Simulation summary

At the r²SCAN level, tetragonal FeMgRh₂ [P4/mmm] shows a net moment of 1.13 μB/atom.